Simulation summary

Crystal & Space group & System & Theory & Remark & Result \\
\hline
HfSe & P63/mmc, hexagonal & neutral Hf-site vacancy, 36-atom supercell, Se-rich conditions & HSE06 & doubtful: it includes the strain energy of another functional's geometry & E_f -1.60 eV \\
La8AsP3Te4 & R-3m & neutral La vacancy (next to 3 P and 3 Te), 32-atom cell, from the pure elements & r2SCAN & - & E_f 3.57 eV \\
AlHf2Ni2Sb & Fdd2, orthorhombic & Nb-for-Hf substitution, substituted fraction x = 1/8 & HSE06 & doubtful: it includes the strain energy of another functional's geometry & substitution energy E_sub 1.19 eV \\
Hg8Mg2S2SeTe7 & Pm, monoclinic & - & r2SCAN & - & heat of formation -0.36 eV/atom \\
scheelite-type YVO4 & I41/a & Au substituting for V, 1 in 4 & r2SCAN & - & unit-cell parameter a 5.114 angstrom; c lattice constant 11.14 angstrom; average distance from the dopant site to its 4 nearest neighbors 1.944 angstrom; change in average atomic volume 2.617 % \\
Cs2F6FeRb & Fm-3m, cubic & Mn-for-Fe substitution, substituted fraction x = 1/4 & PBEsol & - & unit-cell parameter a 9.184 angstrom; average distance from the dopant site to its 6 nearest neighbors 1.929 angstrom; change in average atomic volume 0.005 % \\
c-Zr3N4 & I-43d & Co substituting for Zr, 1 in 12 & B3PW91 & - & theoretical HOMO-LUMO energy gap ΔE_HL 0.000 eV \\
ordered Mo0.25W0.75Pt & Fmm2, orthorhombic & - & r2SCAN & - & heat of formation -0.27 eV/atom \\
Ag2Ca4GaZn & R-3m, rhombohedral & Li-for-Ag substitution, substituted fraction x = 1/8 & PBEsol & - & substitution energy E_sub 0.41 eV \\
AgGaGeSe4 & I-4, tetragonal & neutral Ag-site vacancy, 56 atoms/cell & r2SCAN & - & average outward movement of the atoms coordinating the defect site -0.194 angstrom; maximum displacement of a host atom from its unrelaxed position 0.217 angstrom \\
Al2S2Se2Zn & P-42m, tetragonal & - & PBEsol & - & volumetric mass density 3.731 g/cc; unit-cell parameter a 5.285 angstrom; c lattice constant 10.88 angstrom; mean Al–neighbor distance (4 nearest neighbors) 2.343 angstrom \\
Mo3NbS2Se6 & P-6m2, hexagonal & Te-for-Se substitution (site 3 of 3), substituted fraction x = 1/18 & r2SCAN+D3(BJ) & - & substitution energy E_sub 0.77 eV \\